DFT results

With transition-state theory on HSE06-D3(BJ)//r2SCAN+rVV10, we obtain for Mo(CO)6 adsorbed on a full inhibitor layer of pivalic acid (bound by tBuCOOH + OH* → C5H9O2* + H2O; 2.8 per nm²), less one molecule per cell, on amorphous SiO₂ surface with an OH density of 4.1 nm⁻² (1.45 nm² cell) (remark: not checked against measurements; one patch of a glass that a learned potential made; the slab has a lower form; with estimated vibrations) an Arrhenius parameter Ea of molecular desorption at 250 °C of 0.63 eV, a log10 of the molecular desorption rate constant in s⁻¹ at 150 °C of 8.9, a log10 of the molecular desorption rate constant in s⁻¹ at 250 °C of 10.3 and a log10 of the molecular desorption rate constant in s⁻¹ at 350 °C of 11.3.
With r2SCAN on r2SCAN+rVV10 geometries, we obtain for Re-doped 2H-MoSe₂ (P63/mmc) with 3.12% of Mo sites substituted (5.0×10²⁰ cm⁻³) (bulk layered crystal, periodic array of neutral dopants, at the undoped r2SCAN+rVV10 lattice, no spin-orbit coupling) (remark: the same calculation in HSE06 missed its lab check) a m*_opt ∥ c (undoped host, rigid bands, same n) of 0.609 mₑ and an optical effective mass perpendicular to the c axis (undoped host, rigid bands, same electron concentration) of 0.703 mₑ.
Calculations on B on Te's site in free-standing monolayer 2H-MoTe2 with rev-vdW-DF2 (remark: such values missed their lab check) yield a transition level ε(+/0) measured from the VBM of -0.10 eV, a transition level ε(+/0) measured down from the CBM of 1.21 eV, a charge-state transition energy E(+1/0) on the absolute vacuum scale of -5.18 eV, a transition level ε(0/−) measured from the VBM of 0.46 eV, a transition level ε(0/−) measured down from the CBM of 0.65 eV and a charge-state transition energy E(0/-1) on the absolute vacuum scale of -4.62 eV.
Calculations on an O vacancy with added 2 Cl near the interface of amorphous Al2O3 on amorphous InGaZnO4 (0.2 Å into the amorphous InGaZnO4 from interface 1) with TASK (remark: one site in one model; one charge is only metastable; the glass itself may hold the carrier; the same calculation in HSE06 missed its lab check) yield a +1/0 CTL referenced to the VBM of amorphous InGaZnO₄ of -0.18 eV.
Calculations on NiI₂* on Si-terminated NiSi₂(111) with RPBE//rev-vdW-DF2 (remark: the same calculation in rev-vdW-DF2 missed its lab check on binding energies) yield a harmonic ΔG_ads at 200 °C, 10 Pa of -1.05 eV, a harmonic ΔG_ads at 300 °C, 10 Pa of -0.78 eV and a harmonic ΔG_ads at 400 °C, 10 Pa of -0.51 eV.
With LAK on r2SCAN geometries, we obtain for an O atom (bonded to 3 Ga; 2.81 Å from the defect) at interstitial H (charge -1; as H on metal; nearest metals Ga at 1.6 Å, Ga at 2.1 Å, Ga at 3.0 Å, Ga at 3.1 Å and Zn at 3.3 Å) in amorphous Ga-Zn oxide (Ga:Zn = 5:1) (remark: such values missed their lab check; a learned potential made the glass; usually not the lowest form at this charge; includes a lasting rearrangement of the glass) an oxygen-17 quadrupolar coupling C_Q of 4.88 MHz.
Calculations on CaSnO₃ perovskite (stress-free, space group Pnma, pseudocubic axes a ≤ b ≤ c) with LDA (remark: not checked against measurements) yield a mean bridging-anion bond angle between neighbouring octahedra of 144.8 degrees and a maximum lattice angle deviation from 90° of 2.0 degrees.
Calculations on layered hexagonal (held flat) AlN with Lu on 16.7% of the cation sites (clamped to the wurtzite phase's (0001) plane at +3% biaxial strain, one quasi-random Al40Lu8N48 cell) with r2SCAN (remark: not checked against measurements) yield a relative energy (wurtzite film = 0) of 200.6 meV per formula unit.
Calculations on interstitial H atom in the vicinity of the a-SiO₂/a-InGaZnO₄ interface (1.0 Å into the amorphous InGaZnO4 from interface 1, bonded to 1 O at charge +1, bonded to 2 Ga at charge -1) with HSE06 (remark: one site in one model; this method missed its lab check) yield an isotropic 1H hyperfine parameter at the most spin-polarized atom in charge state 0 of 1186.0 MHz.
With ωB97M-V//r2SCAN+rVV10, we obtain for Si₂Cl₆/Si(100)-(2×1) with OH and H on opposite ends of each dimer and every OH on the same side of the row (coverage 0.85 per nm², intact) (remark: not checked against measurements) an adsorption energy, negative when adsorption is favourable of -0.75 eV.
Calculations on [SbCl₃(OH)]⁻(aq) (seesaw, singlet) with ωB97M-V/SMD//B3LYP-D4 with no outer waters yield a HOMO energy of -8.949 eV, a LUMO energy level (E_LUMO, potentially a diffuse state) of 0.480 eV, a ΔG_solv (implicit solvent) of -210.3 kJ mol⁻¹ and a dipole moment μ about the centre of mass of 3.87 D.
With r2SCAN on HSE06 geometries, we obtain for O substituting for P (O_{P}) in zincblende gallium phosphide (F-43m, no. 216) (charge 0, spin 1/2, about C3v symmetry, nucleus: P with 4 Ga at 2.35 to 2.39 Å, 4.42 Å from the atom with the most spin, mean of 6 alike) a Voronoi spin population of the atom of 0.008 electrons.
With scalar-relativistic r2SCAN, we obtain for the isolated neutral Na–Pt diatomic system (lowest electronic state found, spin-unrestricted) a 2M_S at R = 1.3 Å of 1, a 2M_S at R = 1.4 Å of 1, a 2M_S at R = 1.5 Å of 1, a 2M_S at R = 1.6 Å of 1, a 2M_S at R = 1.8 Å of 1 and a 2M_S at R = 2 Å of 1.
Calculations on the isolated neutral Ca–Re diatomic system (lowest electronic state found, head-on collision, by centre-of-mass energy) with scalar-relativistic Hartree-Fock (remark: not checked against measurements; lacks spin-orbit coupling, which matters here) yield an apsis of the collision at 3 eV of 2.266 angstrom, an apsis of the collision at 10 eV of 1.713 angstrom, an apsis of the collision at 30 eV of 1.392 angstrom and an apsis of the collision at 100 eV of 1.090 angstrom.
With r2SCAN+rVV10, we obtain for a C atom (bonded to 3 H and C; one of 3 alike) of intact adsorbed tBuCOOH on OH-terminated m-HfO₂(-111) (terminal OH: 2.3 nm⁻², bridging OH: 2.3 nm⁻²) (coverage 0.76 per nm²) (remark: at best metastable, as a reacted form is lower) a r(C-H) of 1.09 angstrom, an interatomic distance between bonded C atoms of 1.54 angstrom and a vertical position with respect to the top non-H surface atom prior to adsorption of 2.1 angstrom.
Calculations on gaseous SiF4(NMe3) (name: tetrafluoro(trimethylamine)silicon) with r2SCAN-D4//ωB97X-D3(BJ) (remark: not checked against measurements; the ion is at best metastable) yield a VDE of the anionic complex of weakly interacting fragments of 1.61 eV.